With LAK on r²SCAN geometries, we obtain for CdTe (F-43m) with As replacing 1.56% of the Te atoms (2.3×10²⁰ cm⁻³) (ordered doping with neutral centers, lattice parameters constrained to undoped r2SCAN+rVV10 values, excluding spin-orbit coupling) (remark: the same calculation in HSE06 missed its lab check) a rise of the absorption edge (undoped host with as many holes in rigid bands) of 0.164 eV, an optical effective mass (undoped host with as many holes in rigid bands) of 0.604 m_e and a unscreened plasma energy (undoped host with as many holes in rigid bands) of 0.718 eV. With rev-vdW-DF2, we obtain for the reaction RhCl(CO)2* → Rh(CO)2* + Cl* on Si-terminated MnP-type RhSi(011) (axes b < a < c) precovered with 3.8 N(CH3)2 per nm² (1.58 nm² cell) (remark: this method missed its lab check on clean surfaces' barriers; the saddle has no imaginary mode on a rigid slab) an activation barrier from the adsorbed reactant of 0.31 eV, an energy of the transition state relative to the gas-phase reactant of -3.02 eV and an energy of the transition state less that on the clean surface, both relative to the gas of 0.34 eV. With rev-vdW-DF2//r²SCAN+rVV10, we obtain for the etch step (*N)2SiF2 + HF(g) + HF(g) → (*N)SiF3 + *NH + HF(g) (HF breaking the Si-N back bond, with a second HF as the proton's relay; once the site has reacted with 1 HF; the site also has a dative bond to *NH2) on β-Si<sub>3</sub>N<sub>4</sub>(0001) with a mixed termination of 6.0 NH and 6.0 F per nm² (periodic slab with a lateral area of 1.50 nm²) (remark: not checked against measurements) a co-adsorption energy of both molecules before reaction (negative if bound) of -1.05 eV. With transition-state theory on RPBE//r²SCAN+rVV10, we obtain for the reaction Si2H6(g) → Si2H5* + H* (dissociative adsorption; Si2H5 goes to the P atom and H to the Ge atom) at the two atoms of one dimer (bare Ge and bare P) on clean Ge(001)-2×1 (2.56 nm² cell) (remark: r2SCAN+rVV10 missed its lab check on barriers) a log10 of the rate of crossing the barrier in s⁻¹ (from the gas at 1 Torr, per free site, 300 °C) of -4.3, a log10 of the rate of crossing the barrier in s⁻¹ (from the gas at 1 Torr, per free site, 400 °C) of -3.5 and a log10 of the rate of crossing the barrier in s⁻¹ (from the gas at 1 Torr, per free site, 500 °C) of -2.9. Calculations on a regular Si-O bond near the interface of SiO2 on GaN(1-100) (1.3 Å into the amorphous SiO2 from interface 1, total charge 0, reaction: Si-O + HF → Si-F + H-O) with RPBE (remark: one path at one site in one model; not checked against measurements) yield a forward barrier of 1.64 eV, a reverse barrier of 0.64 eV and a reaction energy (final less initial state) of 0.99 eV. Calculations on an O atom (bonded to 3 Ga and 1 Zn; to 2 Ga and 1 Zn without the defect; 3.84 Å from the defect) at interstitial H (charge +1; as a hydroxyl; nearest metals Ga at 2.5 Å, Ga at 2.5 Å, Zn at 2.9 Å, In at 3.0 Å and In at 4.0 Å) in amorphous InGaZnO_x (In/Ga/Zn molar ratio 1/2/1) with r2SCAN meta-GGA (remark: not checked against measurements; a learned potential made the glass; includes a lasting rearrangement of the glass; without the cell's charged background, about 0.2 eV higher per unit of positive charge; with the core hole its sign may differ) yield an initial-state O 1s binding-energy shift (relative to its element's mean in the defect-free film) of -0.18 eV and an initial-state O 1s binding-energy shift (relative to the same atom without the defect) of 0.11 eV. Calculations on an In atom (bonded to 3 Cl, and to 2 O of the surface) of intact adsorbed InCl3 on OH-terminated m-HfO<sub>2</sub>(-111) (terminal OH: 2.3 nm⁻², bridging OH: 2.3 nm⁻²) (adsorption density 0.76 nm⁻²) with PBEsol ΔSCF on r²SCAN+rVV10 geometries (remark: not checked against measurements) yield a core-level In 3d5/2 binding-energy shift (relative to In bonded to 3 Cl in gaseous InCl3) of -2.99 eV. Calculations on an O atom (bonded to 1 In and 2 Ga; 3.48 Å from the defect) at interstitial H (charge +1; as a hydroxyl; nearest metals Ga at 2.4 Å, In at 2.7 Å, Ga at 3.0 Å, Zn at 3.1 Å and Ga at 3.4 Å) in amorphous In-Ga-Zn oxide (In:Ga:Zn = 1:4:1) with LAK on r²SCAN geometries (remark: such values missed their lab check; a learned potential made the glass) yield a quadrupole coupling C_Q of ¹⁷O of 6.58 MHz. Calculations on the reactant complex of the gas-phase insertion RhCl(PF3)2 + SiCl2 → Rh(SiCl3)(PF3)2 (singlet) with PBE0-D3(BJ)//ωB97X-D3(BJ) (remark: not checked against measurements) yield an enthalpy at 298 K relative to the separated reactants of -139.2 kJ/mol. Calculations on gaseous GaCl2(OSiMe3) (name: dichloro(trimethylsiloxo)gallium) with binary-encounter-Bethe (BEB) theory on Hartree-Fock orbitals with an ωB97M-V threshold (remark: this method missed its lab check) yield a peak total electron-impact ionization cross section of 21.1 Å². Calculations on Si on Sb's site in Al2SbAs (space group P-4m2) (an ordered alloy) with DD-RSH-CAM (remark: spin-orbit coupling matters here, and is left out; may be too deep; this method missed its lab check) yield a transition level above valence band (0/-1) of 0.30 eV and a transition level below conduction band (0/-1) of 1.13 eV. Calculations on gaseous TiCl3 (name: titanium trichloride) with binary-encounter-Bethe (BEB) theory on G0W0 levels//ωB97X-D3(BJ) (remark: not checked against measurements) yield an electron-impact ionization rate coefficient (Maxwellian electrons, kT = 2 eV) of 2.3e-16 m³/s, an electron-impact ionization rate coefficient (Maxwellian electrons, kT = 3 eV) of 2.3e-15 m³/s, an electron-impact ionization rate coefficient (Maxwellian electrons, kT = 5 eV) of 1.7e-14 m³/s and an electron-impact ionization rate coefficient (Maxwellian electrons, kT = 10 eV) of 9.5e-14 m³/s. With RPBE ΔSCF on r²SCAN+rVV10 geometries, we obtain for a surface Ti atom (bonded to 3 N, and to 3 O of the adsorbate; 0.1 Å above the adsorbate-free surface's top heavy atom) beside reacted RuO4 (split into Ru (on Ti) and 4 × O (on Ti)) on bare TiN(111), ending in Ti (adsorption density 1.08 nm⁻²) (remark: its lab check passed, but had no case like this; other products may be lower) a core-level Ti 2p3/2 binding-energy shift (relative to the substrate's own line) of 0.54 eV. With HSE06 on r²SCAN geometries, we obtain for a Zn atom (bonded to 4 O at 1.92 to 2.44 Å) in amorphous indium zinc oxide with an atomic In:Zn ratio of 1:5 (pristine, quenched model 3) (remark: such values missed their lab check; a learned potential made the glass) a quadrupole coupling C_Q of ⁶⁷Zn of 42.8 MHz. Calculations on interstitial O near the HfO<sub>2</sub>/Si(001) interface (7.8 Å into the Si from interface 2, the lower (001) face of Si against HfO2, bonded to 2 Si at charge 0) with HSE06 hybrid DFT (remark: one site in one model) yield a net spin moment (charge state 0) of 0.00 μB, a length of the O atom's shortest bond, to Si (charge state 0) of 1.612 Å and an intrinsic atomic orbital (IAO) charge of the O atom (charge state 0) of -0.92 e. With r²SCAN+rVV10//rev-vdW-DF2, we obtain for the reaction Rh(hfac)(CO)2(g) + 5/3 O3(g) → Rh(s) + 5/2 CF2O(g) + 2 CO2(g) + 5/2 CO(g) + HF(g) (hfac: hexafluoroacetylacetonate) (remark: this method missed its lab check, putting depositions too far uphill) an electronic reaction energy of -11.01 eV, a reaction free energy with each gas at 1 bar (200 °C) of -15.13 eV, a reaction free energy with each gas at 1 bar (300 °C) of -15.94 eV and a reaction free energy with each gas at 1 bar (400 °C) of -16.74 eV.